First-principles data

SnPd3La4 (Pmm2), chlorine at an interstitial site; r2SCAN meta-GGA; binding energy of one added Cl atom: 2.36 eV; volume that one added Cl atom takes up: 22.5 Å³; change of the cell's net moment with one Cl atom added: 0.00 μB
rock-salt CrN, chlorine at an interstitial site; r2SCAN meta-GGA; binding energy of one added Cl atom: -10.95 eV; volume that one added Cl atom takes up: 26.2 Å³; change of the cell's net moment with one Cl atom added: 0.17 μB
Zr2Si (I4/mcm), interstitial Cl; r2SCAN meta-GGA; binding energy of one added Cl atom: -1.28 eV; volume that one added Cl atom takes up: 20.1 Å³; change of the cell's net moment with one Cl atom added: 0.00 μB
Al7C3N3 (P63mc), chlorine at an interstitial site; r2SCAN meta-GGA (remark: with the framework broken); binding energy of one added Cl atom: -2.47 eV
rhodarsenide (Rh2As), chlorine at an interstitial site; r2SCAN meta-GGA; binding energy of one added Cl atom: -3.56 eV; volume that one added Cl atom takes up: 34.2 Å³; change of the cell's net moment with one Cl atom added: 0.00 μB
Al7Sr8 (P213), chlorine at an interstitial site; r2SCAN meta-GGA; binding energy of one added Cl atom: 4.05 eV; volume that one added Cl atom takes up: 7.0 Å³; change of the cell's net moment with one Cl atom added: -0.86 μB
Sc5As4Te (Immm), chlorine at an interstitial site; r2SCAN meta-GGA; binding energy of one added Cl atom: -1.84 eV; volume that one added Cl atom takes up: 30.1 Å³; change of the cell's net moment with one Cl atom added: 0.00 μB
ordered Cd0.5Zn0.5Te (P-4m2), chlorine at an interstitial site; r2SCAN+rVV10 (remark: with the framework broken); binding energy of one added Cl atom: -0.29 eV
Hf11N12 (P-1), chlorine at an interstitial site; r2SCAN meta-GGA; binding energy of one added Cl atom: -3.22 eV; volume that one added Cl atom takes up: 11.9 Å³; change of the cell's net moment with one Cl atom added: 0.00 μB
Zr2Hf5N2 (C2/m), chlorine at an interstitial site; r2SCAN meta-GGA; binding energy of one added Cl atom: 0.99 eV; volume that one added Cl atom takes up: 14.5 Å³; change of the cell's net moment with one Cl atom added: 0.00 μB
GaHf3C (Cmcm), chlorine at an interstitial site; r2SCAN meta-GGA (remark: with one C atom pushed out of its site, with the framework broken); binding energy of one added Cl atom: -1.71 eV
ordered Ge0.1875Si0.8125 (P1), chlorine at an interstitial site; r2SCAN meta-GGA (remark: may include the filling of a band, with the framework broken); binding energy of one added Cl atom: -2.08 eV
Tb5TlTe4 (I4/m), chlorine at an interstitial site; r2SCAN+rVV10 (remark: 4f moments left out); binding energy of one added Cl atom: 0.46 eV; volume that one added Cl atom takes up: 28.1 Å³; change of the cell's net moment with one Cl atom added: 0.00 μB
Nb5Ge (Cmmm), chlorine at an interstitial site; r2SCAN meta-GGA (remark: in a cell of 12 atoms); binding energy of one added Cl atom: -1.58 eV; volume that one added Cl atom takes up: 19.5 Å³
Ti4GaN3 (P63/mmc), chlorine at an interstitial site; r2SCAN meta-GGA; binding energy of one added Cl atom: -2.68 eV; volume that one added Cl atom takes up: 16.4 Å³; change of the cell's net moment with one Cl atom added: 0.00 μB
GaTi3N2 (P63/mmc), interstitial Cl; r2SCAN meta-GGA; binding energy of one added Cl atom: -2.65 eV; volume that one added Cl atom takes up: 17.4 Å³; change of the cell's net moment with one Cl atom added: 0.00 μB
TaGe (P213), interstitial Cl; r2SCAN meta-GGA; binding energy of one added Cl atom: -3.68 eV; volume that one added Cl atom takes up: 22.4 Å³; change of the cell's net moment with one Cl atom added: 0.00 μB
Ga4Zn7Y3 (C2/m), chlorine at an interstitial site; r2SCAN meta-GGA; binding energy of one added Cl atom: -0.14 eV; volume that one added Cl atom takes up: 29.8 Å³; change of the cell's net moment with one Cl atom added: 0.00 μB
Ti3Se (Cmcm), chlorine at an interstitial site; r2SCAN meta-GGA; binding energy of one added Cl atom: 0.15 eV; volume that one added Cl atom takes up: 15.2 Å³; change of the cell's net moment with one Cl atom added: 0.00 μB
Hf5CN4 (R-3m), chlorine at an interstitial site; r2SCAN meta-GGA (remark: with one N atom pushed out of its site, with the framework broken); binding energy of one added Cl atom: -6.33 eV
CoFe5 (Cmmm), chlorine at an interstitial site; r2SCAN meta-GGA; binding energy of one added Cl atom: -4.37 eV; volume that one added Cl atom takes up: 22.2 Å³; change of the cell's net moment with one Cl atom added: 0.85 μB
Lu2ZrO5 (Cmcm), interstitial Cl; r2SCAN meta-GGA; binding energy of one added Cl atom: -1.15 eV; volume that one added Cl atom takes up: 2.3 Å³; change of the cell's net moment with one Cl atom added: 1 μB
Fe5Ga (Cmmm), interstitial Cl; r2SCAN meta-GGA; binding energy of one added Cl atom: -3.87 eV; volume that one added Cl atom takes up: 24.2 Å³; change of the cell's net moment with one Cl atom added: 0.48 μB
HfTi2C3 (Immm), interstitial Cl; r2SCAN meta-GGA (remark: with one C atom pushed out of its site, with the framework broken); binding energy of one added Cl atom: -3.20 eV